Calculated properties

the gas-phase ion-pair formation e⁻ + Cu(allyl)2 → Cu(allyl)⁺ + allyl⁻ + e⁻ | CCSD(T)//ωB97X-D3(BJ) (remark: not checked against measurements) | thermochemical threshold energy at 0 K: 8.54 eV
gas-phase dissociative ionization e⁻ + Fe(chd)(CO)3 → Fe(chd)(CO)2 + CO⁺ + 2 e⁻, chd: 1,3-cyclohexadiene | B2GP-PLYP-D3(BJ)//ωB97X-D3(BJ) (remark: not checked against measurements; the double hybrid and the other functionals disagree; a ground state's spin is unsure) | thermochemical threshold energy at 0 K: 16.71 eV
gas-phase dissociative electron attachment e⁻ + TeCl(NHtBu) → Te(NHtBu) + Cl⁻ | CCSD(T)//ωB97X-D3(BJ) (remark: not checked against measurements) | thermochemical threshold energy at 0 K: -0.77 eV
Mn(OH)(CO)2⁻ + CO channel of dissociative attachment to Mn(OH)(CO)3 in the gas phase | CCSD(T)//ωB97X-D3(BJ) (remark: not checked against measurements; some of this molecule's thresholds have a large triples correction; a ground state's spin is unsure) | thermochemical threshold energy at 0 K: 0.32 eV
gas-phase dissociative electron attachment e⁻ + SbMe2(OSiMe3) → SbMe2⁻ + OSiMe3 | CCSD(T)//ωB97X-D3(BJ) (remark: not checked against measurements) | thermochemical threshold energy at 0 K: 2.94 eV
gas-phase dissociative electron attachment e⁻ + NbPhCl4 → NbCl4⁻ + Ph | ωB97M-V//ωB97X-D3(BJ) (remark: not checked against measurements) | thermochemical threshold energy at 0 K: -0.70 eV
the gas-phase dissociative electron attachment e⁻ + Mn(SiH3)(CO)5 → Mn(CO)5 + SiH3⁻ | B2GP-PLYP-D3(BJ)//ωB97X-D3(BJ) (remark: not checked against measurements) | thermochemical threshold energy at 0 K: 1.40 eV
gas-phase dissociative electron attachment e⁻ + GeMe3(NMe2) → GeMe2(NMe2) + CH3⁻ | CCSD(T)//ωB97X-D3(BJ) (remark: not checked against measurements) | thermochemical threshold energy at 0 K: 3.28 eV
the gas-phase ion-pair formation e⁻ + HfCl3(NSi2H6) → HfCl3⁻ + NSi2H6⁺ (rearranged) + e⁻ | CCSD(T)//ωB97X-D3(BJ) (remark: not checked against measurements) | thermochemical threshold energy at 0 K: 9.39 eV
the gas-phase dissociative ionization e⁻ + Y(NMe2)3 → Y(NMe2)2⁺ + NMe2 + 2 e⁻ | r²SCAN-D4//ωB97X-D3(BJ) (remark: not checked against measurements) | thermochemical threshold energy at 0 K: 8.40 eV
gas-phase dissociative electron attachment e⁻ + MgCp(SiH3) → MgCp⁻ + SiH3 | ωB97M-V//ωB97X-D3(BJ) (remark: not checked against measurements) | thermochemical threshold energy at 0 K: 1.69 eV
gas-phase dissociative electron attachment e⁻ + GeMe2(CF3) → GeMe2 + CF3⁻ | CCSD(T)//ωB97X-D3(BJ) (remark: not checked against measurements; a structure keeps a stray imaginary mode) | thermochemical threshold energy at 0 K: 0.38 eV
gas-phase dissociative electron attachment e⁻ + SeH(OSiMe3) → Se(OSiMe3) + H⁻ | ωB97M-V//ωB97X-D3(BJ) (remark: not checked against measurements) | thermochemical threshold energy at 0 K: 2.17 eV
gas-phase dissociative ionization e⁻ + TeMePh → TePh + CH3⁺ + 2 e⁻ | ωB97M-V//ωB97X-D3(BJ) (remark: not checked against measurements) | thermochemical threshold energy at 0 K: 11.86 eV
the gas-phase ion-pair formation e⁻ + YCl3(NMe3) → YCl3⁻ + NMe3⁺ + e⁻ | PBE0-D3(BJ)//ωB97X-D3(BJ) (remark: not checked against measurements) | thermochemical threshold energy at 0 K: 7.74 eV
gas-phase ion-pair formation e⁻ + WO2(OMe)2 → WO2(OMe)⁻ + OCH3⁺ (rearranged) + e⁻ | CCSD(T)//ωB97X-D3(BJ) (remark: not checked against measurements) | thermochemical threshold energy at 0 K: 9.68 eV
gas-phase dissociative electron attachment e⁻ + Pt(CO)2(NCMe) → Pt(CO)(NCMe)⁻ (rearranged) + CO, NCMe: acetonitrile | PBE0-D3(BJ)//ωB97X-D3(BJ) (remark: not checked against measurements) | thermochemical threshold energy at 0 K: 0.23 eV
dissociative ionization of gaseous ZrF4(AsH3) to ZrF4⁺ + AsH3 + 2e⁻ by electron impact | CCSD(T)//ωB97X-D3(BJ) (remark: not checked against measurements) | thermochemical threshold energy at 0 K: 14.41 eV
gas-phase dissociative electron attachment e⁻ + TiH(vinyl)3 → Ti(vinyl)3⁻ (rearranged) + H | B2GP-PLYP-D3(BJ)//ωB97X-D3(BJ) (remark: not checked against measurements; a ground state's spin is unsure) | thermochemical threshold energy at 0 K: 2.10 eV
gas-phase dissociative ionization e⁻ + Ti(MeCp)H3 → Ti(MeCp)H2 + H⁺ + 2 e⁻ | ωB97M-V//ωB97X-D3(BJ) (remark: not checked against measurements; unsure, as CCSD(T) disagrees) | thermochemical threshold energy at 0 K: 15.77 eV
Cr(CO)4(PF3)⁻ formation from gaseous Cr(CO)5(PF3) by electron-induced dipolar dissociation with loss of CO⁺ | B2GP-PLYP-D3(BJ)//ωB97X-D3(BJ) (remark: not checked against measurements; spin-contaminated) | thermochemical threshold energy at 0 K: 13.79 eV
gas-phase dissociative ionization e⁻ + Cu(acac)(py) → Cu(acac) + pyridine⁺ + 2 e⁻, acac: acetylacetonato, py: pyridine | B2GP-PLYP-D3(BJ)//ωB97X-D3(BJ) (remark: not checked against measurements) | thermochemical threshold energy at 0 K: 10.57 eV
the gas-phase dissociative ionization e⁻ + SbH2(NEt2) → SbH(NEt2) + H⁺ + 2 e⁻ | PBE0-D3(BJ)//ωB97X-D3(BJ) (remark: not checked against measurements) | thermochemical threshold energy at 0 K: 16.15 eV
Te(NiPr2)⁺ + H + 2e⁻ channel in electron ionization of gaseous TeH(NiPr2) | PBE0-D3(BJ)//ωB97X-D3(BJ) (remark: not checked against measurements; a ground state's spin is unsure) | thermochemical threshold energy at 0 K: 9.46 eV